Computed values

formula; symmetry; case; functional; remark; result
Ti4S5Se3; P3m1; P3m1 order with 15% unlike pairs; PET-MAD-S 1.6 (machine-learned potential); doubtful: it includes the strain energy of another functional's geometry; energy relative to the P3m1 order with 25% unlike pairs -5.206 meV/atom
AgCu2Ti2; R3m; -; DFT-PBE; -; resistivity times mean free path, ρλ (along c) 12.79 10⁻¹⁶ Ω m²
Sn3GeSSe7; -; 2D sheet, +1% biaxial strain in its plane; DFT-PBEsol; doubtful; electron affinity 5.51 eV
HfSSe; P3m1; +3% biaxial strain in the (0001) plane; DFT (LDA); -; electron effective mass 0.58 m_e
CuGeAl2Te5; P3m1; -; SCAN; doubtful; density of states within about 0.2 eV of the Fermi level 0.408 states/eV per atom
GeC3Si6; Cm; -; GFN1-xTB (tight binding); -; density of states within about 0.2 eV of the Fermi level 0.052 states/eV per atom
γ-platinum dibismuthide; -; -; DFT-PBEsol; -; "density of states within about 0.2 eV of the Fermi level 0.387 states/eV per atom; energy relative to the Pa-3 structure 10.75 meV/atom"
fcc copper; -; -; DFT-PBE; -; "density of states within about 0.2 eV of the Fermi level 0.305 states/eV per atom; mean Fermi velocity 10.88 10⁵ m/s"